Task: estimate the DFT (r2SCAN) result for orthorhombic MgN2Sn.
Answer: enthalpy of formation -0.50 eV per atom

Q: What does r2SCAN+rVV10 give for Ba5P3 (space group Pnma)?
A: The enthalpy of formation is -1.17 eV per atom.

Q: What does r2SCAN+rVV10 give for BiO2Y2 (space group I4/mmm)?
A: The enthalpy of formation is -2.99 eV per atom.

Q: What does HSEsol give for Bi12CuIn19O48 (space group P-1)?
A: The enthalpy of formation is -1.36 eV per atom.

Q: What does DFT (r2SCAN) give for Ca5Nb4O19RbTa2 (space group Pmc21)?
A: The enthalpy of formation is -3.10 eV per atom.

Task: estimate the LAK result for Al3Be7Mg7P31Si16 (space group P1).
Answer: enthalpy of formation -0.38 eV per atom

Q: What does r2SCAN+rVV10 give for Al2GeSb4Zn (space group I-42m)?
A: The enthalpy of formation is -0.12 eV per atom.

Task: estimate the HSEsol result for Mg14Cd7Zn14GeSe34 (space group Cm).
Answer: enthalpy of formation -0.99 eV per atom

Q: What does DFT (r2SCAN) give for HfSe2Si2Zr (space group P4mm)?
A: The enthalpy of formation is -1.15 eV per atom.

Task: estimate the DFT (r2SCAN) result for K2Cu2ThS4 (space group C2/m).
Answer: enthalpy of formation -1.43 eV per atom

Task: estimate the r2SCAN+rVV10 result for In3SSe4 (space group R-3m).
Answer: enthalpy of formation -0.53 eV per atom

Task: estimate the HSEsol result for La12O24Sn2SrTc (space group R-3).
Answer: enthalpy of formation -3.12 eV per atom

Task: estimate the DFT (r2SCAN) result for Pa2SnO6 (space group C2/c).
Answer: enthalpy of formation -3.25 eV per atom

Task: estimate the r2SCAN+rVV10 result for In2Ir3Li3 (space group P-4m2).
Answer: enthalpy of formation -0.19 eV per atom

Q: What does r2SCAN+rVV10 give for Ga3Ni4Sb (space group Im-3m)?
A: The enthalpy of formation is -0.17 eV per atom.

Q: What does r2SCAN+rVV10 give for HfNORb (space group R3m)?
A: The enthalpy of formation is -2.12 eV per atom.